DFT results

CoPS (Pca21, No. 29) | r2SCAN meta-GGA | onset energy of strong light absorption (abs. coeff. 10/μm): 1.939 eV | R(589 nm): 51.69 % | index of refraction n for 589 nm light: 5.920 | index of refraction n for 193 nm light: 1.788 | extinction coefficient at 193 nm: 2.299
RbMgBiCl6 (P312), at 3 GPa | DD-RSH-CAM | onset energy of strong light absorption (abs. coeff. 10/μm): 6.416 eV | R(589 nm): 7.900 % | index of refraction n for 589 nm light: 1.782 | extinction coefficient at 589 nm: 0.000 | index of refraction n for 193 nm light: 2.644 | extinction coefficient at 193 nm: 0.146
O5SeSn (C2/c, No. 15), pressure: 6 GPa | DFT (PBEsol) | onset energy of strong light absorption (abs. coeff. 10/μm): 3.494 eV | R(589 nm): 13.60 % | index of refraction n for 589 nm light: 2.169 | extinction coefficient at 589 nm: 0.001 | index of refraction n for 193 nm light: 2.078 | extinction coefficient at 193 nm: 0.695
C3H3BrO2 (Cmc21, No. 36), pressure: 2 GPa | HSE06+D3 | onset energy of strong light absorption (abs. coeff. 10/μm): 4.025 eV | R(589 nm): 9.241 % | index of refraction n for 589 nm light: 1.873 | extinction coefficient at 589 nm: 0.000 | index of refraction n for 193 nm light: 2.093 | extinction coefficient at 193 nm: 0.213
CuGeLiMgSTe3 (P1, No. 1) | r2SCAN meta-GGA | onset energy of strong light absorption (abs. coeff. 10/μm): 1.525 eV | R(589 nm): 24.21 % | index of refraction n for 589 nm light: 2.637 | extinction coefficient at 589 nm: 0.831 | index of refraction n for 193 nm light: 1.881 | extinction coefficient at 193 nm: 2.070
S (Cmcm, No. 63) | DSH | onset energy of strong light absorption (abs. coeff. 10/μm): 2.662 eV | R(589 nm): 26.56 % | index of refraction n for 589 nm light: 3.127 | extinction coefficient at 589 nm: 0.001 | index of refraction n for 193 nm light: 1.219 | extinction coefficient at 193 nm: 0.235 [experiment: S (Fddd): refractive index 2.038 (native sulphur)]
strontium tin oxide (Sr2SnO4) (P42/ncm, No. 138), -0.5% axial strain in the [001] direction | PBEsol0 | onset energy of strong light absorption (abs. coeff. 10/μm): 6.142 eV | R(589 nm): 8.391 % | index of refraction n for 589 nm light: 1.816 | extinction coefficient at 589 nm: 0.000 | index of refraction n for 193 nm light: 2.168 | extinction coefficient at 193 nm: 0.205
MgPb3S2SeTe (I4mm) | MS1 | onset energy of strong light absorption (abs. coeff. 10/μm): 1.605 eV | R(589 nm): 46.00 % | index of refraction n for 589 nm light: 4.620 | extinction coefficient at 589 nm: 1.625 | index of refraction n for 193 nm light: 1.252 | extinction coefficient at 193 nm: 1.848
cotunnite HfO2, +2% strain along the [010] axis, no transverse cell relaxation | DFT (PBEsol) | onset energy of strong light absorption (abs. coeff. 10/μm): 5.030 eV | R(589 nm): 18.08 % | index of refraction n for 589 nm light: 2.480 | extinction coefficient at 589 nm: 0.000 | index of refraction n for 193 nm light: 3.208 | extinction coefficient at 193 nm: 1.046 [experiment: unstrained HfO2 (phase not stated): refractive index 1.95 (infrared)]
LiCu3ZrTe4 (P-43m), +2.4% shear strain between [001] and [110] | r2SCAN meta-GGA | onset energy of strong light absorption (abs. coeff. 10/μm): 2.203 eV | R(589 nm): 34.68 % | index of refraction n for 589 nm light: 3.846 | extinction coefficient at 589 nm: 0.258 | index of refraction n for 193 nm light: 2.083 | extinction coefficient at 193 nm: 1.530
Al2GeMgO6 (P-3m1, No. 164) | HSE06+D3(BJ) | onset energy of strong light absorption (abs. coeff. 10/μm): 6.349 eV | R(589 nm): 7.038 % | index of refraction n for 589 nm light: 1.722 | extinction coefficient at 589 nm: 0.016 | index of refraction n for 193 nm light: 1.990 | extinction coefficient at 193 nm: 0.185
Ge2PbSi5 (Pmm2, No. 25), pressure: 2 GPa | TASK | onset energy of strong light absorption (abs. coeff. 10/μm): 2.293 eV | R(589 nm): 37.79 % | index of refraction n for 589 nm light: 4.168 | index of refraction n for 193 nm light: 1.311 | extinction coefficient at 193 nm: 2.875
O3S (P21/c, No. 14), sheared by +6.75% between the [001] and [010] axes | r2SCAN+D3(BJ) | onset energy of strong light absorption (abs. coeff. 10/μm): 7.161 eV | R(589 nm): 6.671 % | index of refraction n for 589 nm light: 1.696 | extinction coefficient at 589 nm: 0.000 | index of refraction n for 193 nm light: 2.013 | extinction coefficient at 193 nm: 0.001
Cs2FH5Sn (I4mm, No. 107) | r2SCAN meta-GGA | onset energy of strong light absorption (abs. coeff. 10/μm): 4.876 eV | R(589 nm): 7.748 % | index of refraction n for 589 nm light: 1.771 | extinction coefficient at 589 nm: 0.000 | index of refraction n for 193 nm light: 2.215 | extinction coefficient at 193 nm: 0.927
Ba2BrKO6 (R-3, No. 148) | HSE06 hybrid DFT | onset energy of strong light absorption (abs. coeff. 10/μm): 5.326 eV | R(589 nm): 8.997 % | index of refraction n for 589 nm light: 1.857 | extinction coefficient at 589 nm: 0.000 | index of refraction n for 193 nm light: 2.016 | extinction coefficient at 193 nm: 0.044
cubic CdF3K (Pm-3m, No. 221) | PBEsol+D3(BJ) | onset energy of strong light absorption (abs. coeff. 10/μm): 5.278 eV | R(589 nm): 4.643 % | index of refraction n for 589 nm light: 1.549 | extinction coefficient at 589 nm: 0.000 | index of refraction n for 193 nm light: 1.708 | extinction coefficient at 193 nm: 0.485 [experiment: CdF3K (Pnma): refractive index 1.46 (at 589 nm)]
MgAg2GeSe4 (P1) | r2SCAN meta-GGA | onset energy of strong light absorption (abs. coeff. 10/μm): 1.690 eV | R(589 nm): 23.82 % | index of refraction n for 589 nm light: 2.699 | extinction coefficient at 589 nm: 0.699 | index of refraction n for 193 nm light: 2.278 | extinction coefficient at 193 nm: 1.810
As2BaO8Ti (C2/m, No. 12) | HSE06 hybrid DFT | onset energy of strong light absorption (abs. coeff. 10/μm): 5.211 eV | R(589 nm): 8.258 % | index of refraction n for 589 nm light: 1.806 | extinction coefficient at 589 nm: 0.000 | index of refraction n for 193 nm light: 1.868 | extinction coefficient at 193 nm: 0.388
Pb2Hf2ZrO8 (C2/m), at 20 GPa | HSE06 hybrid DFT | onset energy of strong light absorption (abs. coeff. 10/μm): 4.800 eV | R(589 nm): 14.16 % | index of refraction n for 589 nm light: 2.206 | extinction coefficient at 589 nm: 0.000 | index of refraction n for 193 nm light: 2.658 | extinction coefficient at 193 nm: 0.695
Ta3SBr7 (Cm), -1.5% uniaxial strain along [010] | HSE12 | onset energy of strong light absorption (abs. coeff. 10/μm): 1.980 eV | R(589 nm): 25.50 % | index of refraction n for 589 nm light: 2.750 | extinction coefficient at 589 nm: 0.838 | index of refraction n for 193 nm light: 2.297 | extinction coefficient at 193 nm: 0.808
Ga2SeSi (I-42d, No. 122), sheared by +1.5% between the [100] and [001] axes | HSE06 hybrid DFT | onset energy of strong light absorption (abs. coeff. 10/μm): 2.529 eV | R(589 nm): 33.46 % | index of refraction n for 589 nm light: 3.738 | extinction coefficient at 589 nm: 0.152 | index of refraction n for 193 nm light: 1.790 | extinction coefficient at 193 nm: 2.672
ordered Ga0.4Al0.6P (Cm, No. 8) | N12 | onset energy of strong light absorption (abs. coeff. 10/μm): 3.140 eV | R(589 nm): 28.95 % | index of refraction n for 589 nm light: 3.330 | extinction coefficient at 589 nm: 0.000 | index of refraction n for 193 nm light: 1.303 | extinction coefficient at 193 nm: 2.819
chalcopyrite CdGeP2 (I-42d), +0.8% biaxial strain in the (110) plane | r2SCAN meta-GGA | onset energy of strong light absorption (abs. coeff. 10/μm): 2.060 eV | R(589 nm): 41.10 % | index of refraction n for 589 nm light: 4.482 | extinction coefficient at 589 nm: 0.621 | index of refraction n for 193 nm light: 1.520 | extinction coefficient at 193 nm: 2.449 [experiment: unstrained CdGeP2 (chalcopyrite, I-42d): refractive index 3.15 (at 10600 nm)]
AsFeO6Sr2 (I4/m, No. 87), AFM stacking of FM (001) layers | r2SCAN meta-GGA | onset energy of strong light absorption (abs. coeff. 10/μm): 2.420 eV | R(589 nm): 22.98 % | index of refraction n for 589 nm light: 2.838 | extinction coefficient at 589 nm: 0.094 | index of refraction n for 193 nm light: 1.707 | extinction coefficient at 193 nm: 0.374
aluminum hafnium niobium oxide (AlHf2NbO8) (I-4m2, No. 119), (001)-plane biaxial strain: -2.4% | DD-RSH-CAM | onset energy of strong light absorption (abs. coeff. 10/μm): 6.615 eV | R(589 nm): 10.42 % | index of refraction n for 589 nm light: 1.953 | extinction coefficient at 589 nm: 0.000 | index of refraction n for 193 nm light: 2.406 | extinction coefficient at 193 nm: 0.102
chromium tin oxide (CrSn2O6) (P42/mnm, No. 136) | v2-sregTM | onset energy of strong light absorption (abs. coeff. 10/μm): 1.646 eV | R(589 nm): 17.32 % | index of refraction n for 589 nm light: 2.284 | extinction coefficient at 589 nm: 0.514 | index of refraction n for 193 nm light: 1.872 | extinction coefficient at 193 nm: 1.262
Mg2PbO4 (C2/m) | r2SCAN meta-GGA | onset energy of strong light absorption (abs. coeff. 10/μm): 3.022 eV | R(589 nm): 16.26 % | index of refraction n for 589 nm light: 2.349 | extinction coefficient at 589 nm: 0.064 | index of refraction n for 193 nm light: 2.045 | extinction coefficient at 193 nm: 0.531
HfLaO6Sb (P312, No. 149), (11-20)-plane biaxial strain: -0.5% | MS1 | onset energy of strong light absorption (abs. coeff. 10/μm): 4.768 eV | R(589 nm): 11.39 % | index of refraction n for 589 nm light: 2.019 | extinction coefficient at 589 nm: 0.000 | index of refraction n for 193 nm light: 2.433 | extinction coefficient at 193 nm: 0.442
AlGa4N8ScY2 (Amm2, No. 38), -2% axial strain in the [001] direction | r2SCAN meta-GGA | onset energy of strong light absorption (abs. coeff. 10/μm): 3.512 eV | R(589 nm): 20.48 % | index of refraction n for 589 nm light: 2.653 | extinction coefficient at 589 nm: 0.001 | index of refraction n for 193 nm light: 2.318 | extinction coefficient at 193 nm: 1.774
tetragonal perovskite BaO3Ti, sheared by +5.4% between the [100] and [001] axes | r2SCAN meta-GGA | onset energy of strong light absorption (abs. coeff. 10/μm): 3.350 eV | R(589 nm): 18.27 % | index of refraction n for 589 nm light: 2.493 | extinction coefficient at 589 nm: 0.000 | index of refraction n for 193 nm light: 1.915 | extinction coefficient at 193 nm: 0.807 [experiment: unstrained BaO3Ti (P4mm): refractive index 2.4 (average)]
lead cadmium selenide (Pb4CdSe5) (I4/mmm, No. 139) | HSE06 hybrid DFT | onset energy of strong light absorption (abs. coeff. 10/μm): 1.912 eV | R(589 nm): 45.89 % | index of refraction n for 589 nm light: 5.053 | extinction coefficient at 589 nm: 0.846 | index of refraction n for 193 nm light: 0.970 | extinction coefficient at 193 nm: 1.585
F6Na2Te (P-31c, No. 163) | DSH | onset energy of strong light absorption (abs. coeff. 10/μm): 7.931 eV | R(589 nm): 3.435 % | index of refraction n for 589 nm light: 1.455 | extinction coefficient at 589 nm: 0.000 | index of refraction n for 193 nm light: 1.618 | extinction coefficient at 193 nm: 0.000